Q: What does PBEsol give for Mo₂WV₂(0001) surface (No. 166) (film 13.3 angstroms in thickness)?
A: The computed bandgap energy is 0.00 eV.

Q: What does rSCAN give for PdGa5 (I4/mcm) (remark: doubtful)?
A: The DOS within ~0.4 eV of E_F is 0.221 states/eV per atom.

Task: estimate the PBEsol result for the neutral Vac_O defect (next to 1 Lu, 1 Sc and 1 Ta) in Ta₂ScLuO₈ (No. 3) (24-atom host supercell, chemical potentials taken from the elemental phases).
Answer: E_f 6.89 eV

Task: estimate the TM result for Ge substituting for Al in Pd3Al (I4/mcm) (1 in 8) (remark: doubtful: it includes the strain energy of another functional's geometry).
Answer: substitution energy 0.47 eV

Q: What does PBEsol give for Al₂Pt₂Co₂NbTi (No. 21)?
A: The atomic volume is 13.8 Å3/atom.

Q: What does PBEsol give for the Zn_Al defect in AlZr₅C₂ (No. 187) (sublattice concentration 1/4)?
A: The substitution energy is 0.71 eV.

Q: What does r2SCAN+D3(BJ) give for the neutral Va_Al defect in Al₂VCl₈ (No. 15) (calculated in a cell of 44 atoms)?
A: The M_tot per cell is 9 Bohr magnetons and the largest local magnetic moment (spin contribution) is 2.524 Bohr magnetons.

Task: estimate the r2SCAN+SOC result for IrSrBN (No. 129).
Answer: DOS within ~0.2 eV of E_F 0.380 states/eV per atom

Task: estimate the MS-PBEl result for a neutral As vacancy (site 2 of 7) in In4Ga3As7 (P1) (28-atom cell, from the pure elements) (remark: doubtful: it includes the strain energy of another functional's geometry).
Answer: E_f 2.69 eV

Task: estimate the PBEsol result for Pt₅W (No. 65).
Answer: DOS within ~0.2 eV of E_F 0.922 states/eV per atom, G_H 101.8 GPa, aggregate Young's modulus Y (VRH) 273.6 GPa, ν_H 0.344, longitudinal sound velocity v_l (polycrystalline) 4.486 km/s and aggregate shear-wave velocity V_S 2.187 km/s

Q: What does r2SCAN give for ordered ScZr₀.₅Ti₁.₅NbC₄ (No. 12)?
A: The formation energy is -0.87 eV atom⁻¹.

Task: estimate the PBEsol result for PbCdEu (No. 186).
Answer: cell parameter a 4.977 Å, c 7.714 Å, density ρ 9.464 g/cc, average nearest-neighbor distance ⟨d_NN⟩ 3.056 Å and smallest interatomic separation 2.949 Å

Task: estimate the LDA result for a sheet of Sb2SeS2.
Answer: electron affinity (EA) 4.63 eV

Experimentally, bulk TiSi (Pnma) has a band gap of 0 eV (metallic, no gap).
Task: estimate the r2SCAN+rVV10 result for TiSi(100) surface (No. 65) (film 16.2 angstroms in thickness).
Answer: computed bandgap energy 0.00 eV

Q: What does PET-OMat-S (machine-learned potential) give for AgSc₄Mg (No. 123) (remark: without LO-TO splitting)?
A: The highest Γ-point phonon frequency is 234 1/cm.

Task: estimate the HSE06 result for the (10-10) surface of YPdZn (P-62m) (18.7 Å film).
Answer: WF 3.11 eV